First-principles data

When ordered Sc0.25Ga0.25Al0.5N (P3m1, trigonal) (-0.5% axial strain in the [0001] direction) is calculated with r²SCAN0, the theoretical min. direct gap is 5.365 eV.

We ran HSE06 hybrid DFT on Na2SrGeI6 (R3) (on the lattice of Na2SrSnI6) and found that its theoretical min. direct gap is 3.808 eV.